First-principles data

optB86b-vdW gives tetragonal ordered Ba$_{0.5}$Sr$_{0.5}$MgSi$_{0.75}$Ge$_{0.25}$ (#107) (remark: doubtful: it includes the strain energy of another functional's geometry) an enthalpy of mixing ΔH$_{mix}$ from the P4mm end members BaSrMg$_{2}$Si$_{2}$ and BaSrMg$_{2}$Ge$_{2}$ of -0.361 meV/atom.